{"formula": "Sc at the bcc Mo Σ5 (310)[001] symmetric tilt GB", "case": "substituting for Mo 1.2 Å from the boundary plane, one solute atom per 0.78 nm²", "xc": "r2SCAN meta-GGA", "remark": "this method missed its lab check", "energy of the segregated solute minus that of the solute on a substitutional site in bulk Mo [eV]": -0.10}